First-principles data

Crystal & Theory & Energy relative to the initial configuration [eV] \\
\hline
Si: silicon with 1 Sb added and 3 Si removed, in charge state +1, structure e19e3b & DFT-r2SCAN & -0.89 \\